SrFe(PO$_4$)F$_2$ [P2$_1$/c], (010) facet, outermost layer O, subsurface Sr / r2SCAN+U / position of filled surface states above the valence band edge 0.28 eV / direction-averaged surface stress (tensile positive) -0.2 N/m
BaCuSi4O10 [P4/ncc], (001) surface, ending in half a plane of Ba over CuO4 / DFT (r2SCAN) / position of filled surface states above the valence band edge 0.12 eV / onset of empty surface states below the bulk CB edge 0.19 eV / direction-averaged surface stress (tensile positive) -0.6 N/m
SrAg$_2$NiF$_6$ [P2$_1$/c], (10$\bar{1}$) facet, outermost layer F, subsurface F, F and Ag / r2SCAN+U / position of filled surface states above the valence band edge 0.14 eV / direction-averaged surface stress (tensile positive) 0.9 N/m
CuGeO$_3$ [R$\bar{3}$], (11$\bar{2}$0) facet, outermost layer O, subsurface O and Ge / DFT (r2SCAN) / position of filled surface states above the valence band edge 0.35 eV / direction-averaged surface stress (tensile positive) 0.8 N/m
LiNb$_{13}$O$_{33}$ [C2/m], (100) facet, outermost layer half a layer of O, subsurface Nb, O, half a layer of O, NbO, O, half a layer of O and NbO$_2$ / DFT (r2SCAN) / position of filled surface states above the valence band edge 0.54 eV / direction-averaged surface stress (tensile positive) 3.3 N/m
LaMnSbO [P4/nmm], (101) surface, ending in La over MnO / DFT (r2SCAN) / position of filled surface states above the valence band edge 0.19 eV / direction-averaged surface stress (tensile positive) 0.0 N/m
alpha-CoSO$_4$, (110) facet, outermost layer O, subsurface S and 2 O / r2SCAN+U / position of filled surface states above the valence band edge 0.77 eV / direction-averaged surface stress (tensile positive) 0.5 N/m
(010)-oriented double perovskite WCoCa₂O₆ surface, terminated by O over O / r2SCAN+U / position of filled surface states above the valence band edge 0.18 eV / direction-averaged surface stress (tensile positive) 0.3 N/m
Mn2GeS4 [Pnma], (010) surface, ending in half a plane of Mn over S / DFT (r2SCAN) / position of filled surface states above the valence band edge 0.17 eV / onset of empty surface states below the bulk CB edge 0.26 eV / direction-averaged surface stress (tensile positive) -0.2 N/m
RbHgSbSe3 [P21/c], (010) surface, ending in Rb (out of RbSe) over half a plane of Hg, Se (out of RbSe) and 2 Se / r2SCAN+rVV10 / position of filled surface states above the valence band edge 0.12 eV / direction-averaged surface stress (tensile positive) -0.5 N/m
Sr3BiP [Pnma], (001) surface, ending in 2 Sr over Sr / r2SCAN+rVV10 / position of filled surface states above the valence band edge 0.12 eV / direction-averaged surface stress (tensile positive) 0.1 N/m
SrGe$_2$O$_5$ [P$\bar{1}$], (100) facet, outermost layer O, subsurface Sr / DFT (r2SCAN) / position of filled surface states above the valence band edge 1.05 eV / direction-averaged surface stress (tensile positive) 2.2 N/m